{"compound": "SnBaO₂", "space_group": "P2₁/c", "method": "DFT (PBEsol)", "lowest optical phonon at the zone centre (negative if imaginary) [cm⁻¹]": 48.17, "mean electronic relative permittivity": 5.814}
{"compound": "diamond-cubic germanium (111)", "system": "film thickness: 13.1 Å, termination: H", "method": "DFT (PBEsol)", "electron affinity [eV]": 4.06}
{"compound": "SiO₂ (silica)", "space_group": "Pna2₁", "system": "(010) surface plane, 10.6 Å slab", "method": "DFT (PBE)", "ionization energy [eV]": 8.09, "experimental value": "SiO2 (amorphous): ionisation energy 9.4 eV"}
{"compound": "ThSc3As4", "space_group": "Pm-3m", "system": "Ta substituting for Th, 1 in 4", "method": "rev-vdW-DF2", "density of states within about 0.4 eV of the Fermi level [states/eV per atom]": 0.307}
{"compound": "ordered InP₀.₅As₀.₂₅Sb₀.₂₅", "space_group": "Pmm2", "method": "DFT (r2SCAN)", "remark": "doubtful: it includes the strain energy of another functional's geometry", "formation energy [eV per atom]": -0.30}
{"compound": "Li2SnF6", "space_group": "P-31m", "system": "(10-10) surface, 8.7 Å film", "method": "hybrid DFT (HSE06)", "electron affinity [eV]": 2.68}
{"compound": "Ca3BN3", "space_group": "P4/mmm", "system": "neutral N vacancy (5-fold site), 28-atom cell", "method": "DFT (r2SCAN)", "largest spin moment on one atom [μB]": 0.092}
{"compound": "ordered NiGaS₂Br₀.₅Cl₁.₅", "system": "sheet", "method": "DFT (r2SCAN)", "work function [eV]": 5.90}